First-principles data

Q: What does rev-vdW-DF2 give for the band of the O-H stretch of hydrogen-bonded OH bonded to Hf (one mode per cell) at the reacting site before the step O-H* + MoO2Cl2 → O-MoO2Cl* + HCl on amorphous HfO2 with 6.7 OH per nm² (1.2 nm² cell) (remark: not checked against measurements; one small patch, and a learned potential made the glass)?
A: The infrared intensity (per cell, field normal to the surface) is 36 km/mol.

Q: What does rev-vdW-DF2 give for the surface reaction cyclo[CH(SiCl3)CHCHCHCH]* → (Cp)* + SiCl3* over the (131) surface of C54-type TiSi2, Si/Ti-terminated, axis setting a < b < c (remark: this method missed its lab check)?
A: The activation barrier from the adsorbed reactant is 0.34 eV and the energy of the transition state relative to the gas-phase reactant is -1.56 eV.

Q: What does r2SCAN give for niobium mononitride (Fm-3m) (in tension along [221], other stresses relaxed) (remark: in r2SCAN the structure is unstable, or nearly so, even before it's strained)?
A: The strain energy (at 1% tensile strain) is 0.7 meV/atom, the strain energy (at 2.5% tensile strain) is 4.2 meV/atom, the strain energy (at 5% tensile strain) is 17.0 meV/atom, the strain energy (at 6.2% tensile strain) is 26.2 meV/atom, the strain energy (at 7.5% tensile strain) is 36.6 meV/atom and the strain energy (at 8.1% tensile strain) is 41.9 meV/atom.

Q: What does rev-vdW-DF2 give for a bilayer of GaSe-type GaInTe2 (Te-Ga-In-Te from the bottom) on GaSe-type GaInTe2 (Te-In-Ga-Te from the bottom) sliding from AbbA BccB to AbbA CaaC stacking (sites lettered from the bottom, anions in capitals) (remark: the same calculation in r2SCAN+rVV10 missed its lab check; sensitive to the choice of valence shells)?
A: The width of a shear domain wall (Frenkel-Kontorova model) is 3.35 nm.